Computed values

Formula  Symmetry  Case  Theory  Remark  Result
VCoSi(010) slab  Pnma  film thickness 3.5 Å  r²SCAN  doubtful  density of states within about 0.2 eV of the Fermi energy 0.678 states/eV per atom
Heusler TiNi₂Al(110) slab  -  film thickness 8.3 Å  DFT-LDA  -  density of states within about 0.2 eV of the Fermi energy 0.758 states/eV per atom
MoRu₃(0001) slab  P6₃/mmc  film thickness 8.6 Å  r²SCAN  -  density of states within about 0.2 eV of the Fermi energy 0.948 states/eV per atom
GaAlSb₂(010) slab  Cm  film thickness 11.0 Å  WC  -  density of states within about 0.2 eV of the Fermi energy 0.282 states/eV per atom
ZrGa₃  I4/mmm  -  DFT-LDA  -  density of states within about 0.2 eV of the Fermi energy 0.283 states/eV per atom; Fermi-surface average of v_F 7.243 10⁵ m/s
TiAl₂(100) slab  Cmmm  film thickness 5.9 Å  r²SCAN+D3(BJ)-ATM  -  density of states within about 0.2 eV of the Fermi energy 0.575 states/eV per atom
vanadium  -  (110) slab, around 11 angstroms thick, outermost vanadium swapped out for tungsten  DFT-LDA  -  density of states within about 0.2 eV of the Fermi energy 1.086 states/eV per atom
cadmium tin phosphide  R3m  -  GGA-PBE  -  density of states within about 0.2 eV of the Fermi energy 0.143 states/eV per atom
cobalt  -  (0001) slab, film thickness ~12 Å  GGA-PBEsol  -  density of states within about 0.2 eV of the Fermi energy 0.842 states/eV per atom; near-E_F spin polarization -62.50 %; largest local magnetic moment (spin contribution) 1.741 μ_B
copper dialuminide(010) slab  Cmmm  film thickness 5.8 Å  PW91  -  density of states within about 0.2 eV of the Fermi energy 0.359 states/eV per atom
HfVN₂  Pmmn  -  GGA-PBE  -  density of states within about 0.2 eV of the Fermi energy 0.500 states/eV per atom
GaAl₅(100) slab  C2/m  film thickness 12.1 Å  BLYP  doubtful: the k-mesh, or the interpolation on it, may be too coarse  density of states within about 0.2 eV of the Fermi energy 0.408 states/eV per atom
WNbSi₄  -  (001) slab, around 12 angstroms thick, outermost silicon swapped out for germanium  WC  -  density of states within about 0.2 eV of the Fermi energy 0.477 states/eV per atom
TaMo(010) slab  Cmmm  film thickness 7.0 Å  DFT-LDA  -  density of states within about 0.2 eV of the Fermi energy 1.030 states/eV per atom
Hf₂ZrC₃(101̄0) slab  P3̄m1  film thickness 11.3 Å  r²SCAN+SOC  -  density of states within about 0.2 eV of the Fermi energy 0.448 states/eV per atom
Ni₃Sn₂Sb₂(001) slab  C2/m  film thickness 15.3 Å  vdW-DF-cx  -  density of states within about 0.2 eV of the Fermi energy 0.511 states/eV per atom